First-principles data

CaLa2CrO6 (space group #148) | DFT-r2SCAN | lattice constant a: 5.799 Å | lattice constant c: 13.52 Å
LaYO3 (lanthanum yttrium oxide) (space group #12) | DFT-PBEsol (remark: doubtful) | mean electron mass: 1.34 electron masses
Ti3Cr2C2N3 (space group #166), neutral vacancy on the N sublattice (V_N) (next to 3 Cr and 3 Ti), 40-atom cell | DFT-r2SCAN | mean outward shift of the defect site's first shell of neighbours: 0.049 Å | largest shift of a host atom: 0.070 Å
BeY3CrS7 (space group #173), neutral S interstitial (S_i), 24-atom cell | SCAN0 (remark: not the ground state) | computed widest gap near the Fermi level: 2.435 eV | computed gap between filled and empty levels: 2.435 eV | net spin moment of the cell: 6 μB | largest spin moment on one atom: 3.033 μB
BaCaZn2Ga2 (space group #164), substitutional Cd on the Ga site (Cd_Ga), 1 in 8 | r2SCAN+rVV10+SOC | density of states within about 0.4 eV of the Fermi level: 0.466 states/eV per atom
Ni2GeSi (space group #11), (001)-oriented surface, 17.0 Å film | DFT-r2SCAN | work function: 4.6 eV
Zr5S8 (space group #166), substitutional Cl on the S site (Cl_S) (4-fold site), 1 in 32 | DFT-PBEsol | density of states within about 0.4 eV of the Fermi level: 0.404 states/eV per atom
Cr2Se3 (chromium(III) selenide) (space group #163), substitutional Ni on the Cr site (Ni_Cr) (site 2 of 3), 1 in 16 | DFT-PBEsol (remark: doubtful: the average over energy may be far from the value at the Fermi level itself, and can even change the other way) | spin polarisation near the Fermi level: 68.96 %
GdCuCd (space group #189), (10-10)-oriented surface, 19.2 Å film | DFT-PBEsol | net moment: 2.5 μB per atom
GdPd2O4 (space group #88), neutral C interstitial (C_i), 28-atom cell, from the pure elements | DFT-PBEsol | defect formation energy: 1.9 eV
Y3As2Bi (space group P-3m1) | DFT-r2SCAN | volume: 27 Å³ per atom
La3PdPtGe2 (space group C2/c) | DFT-PBEsol | density of states within about 0.4 eV of the Fermi level: 0.869 states/eV per atom | energy of mixing from La3Pd2Ge2 and La3Pt2Ge2 in the Immm structure: 0.453 meV/atom